1. gas-phase reaction Al(CH3CH(CH2)CH3)2(Me-amd) → Al(CH3NC(CH2)NCH3)(CH3CH(CH2)CH3) + CH3CH(CH3)CH3, Me-amd: N,N'-dimethylacetamidinate: ωB97M(2)//PBE0-D3(BJ) (remark: the same calculation in ωB97M-V missed its lab check on main-group barriers) activation enthalpy at 298 K (one step) 250.8 kJ/mol
2. isolated HfO2(101) slab of 8 cation layers cleaved from the bulk polar orthorhombic Pmn21 phase, surfaces labeled by the direction of P in the as-cut film, nothing adsorbed, axes of the 3.4 × 5.1 × 3.8 Å cell: r2SCAN+rVV10 (remark: this method missed its lab check; the film left that phase as it relaxed, and what it became depends on the search) change from the bulk in the spacing between cation layers 1 and 2 (counted from the polarization's positive face) 7.3 %, change from the bulk in the spacing between cation layers 2 and 3 (counted from the polarization's positive face) 3.6 %, change from the bulk in the spacing between cation layers 3 and 4 (counted from the polarization's positive face) 4.1 %, change from the bulk in the spacing between cation layers 4 and 5 (counted from the polarization's positive face) 3.9 %, change from the bulk in the spacing between cation layers 5 and 6 (counted from the polarization's positive face) 2.5 %, change from the bulk in the spacing between cation layers 6 and 7 (counted from the polarization's positive face) 1.5 %